{"compound": "Mg4ZnSe5", "space_group": "I-4m2", "method": "PBEsol", "remark": "without LO-TO splitting", "ω_max(Γ) [cm^-1]": 334}